harmonic transition-state theory on r²SCAN+rVV10//rev-vdW-DF2 run on surface reaction N2O_ads → N2_ads + O_ads on Mo(110) with 10.7 × 10¹⁴ cm⁻² of preadsorbed CO, supercell area of 1.12 nm² (remark: the same calculation in rev-vdW-DF2 missed its lab check on clean surfaces' barriers; the layer rearranges into a higher form than its reference, and a lower one may exist; any barrier to entering the layer is left out) finished: log10 of the reaction probability per collision from the gas (300 °C, if the layer doesn't block it) = 0.0
harmonic transition-state theory on RPBE//rev-vdW-DF2 run on reaction Ru(C2H5)Cp(CO)2* → Ru(C2H5)Cp(CO)* + CO* on Ru(10-15) precovered with 11.8 H per nm², supercell area of 1.69 nm² (remark: the saddle has no imaginary mode on a rigid slab; may be too fast, as any rise to the separated fragments isn't counted) finished: log10 of the reaction probability per collision from the gas (300 °C, if the layer doesn't block it) = -14.6